Computed values

## Bi₂STeCl₂ (P3m1)
PBEsol+D3(BJ) results
remark: doubtful: it includes the strain energy of another functional's geometry
formation energy: -0.7 eV/atom

## WSb₂S(110) surface (C2/m), 12.5 Å thick film
HSE06 results
remark: doubtful: the gap is so narrow that the bands may be crossed or inverted
theoretical smallest direct gap: 0.353 eV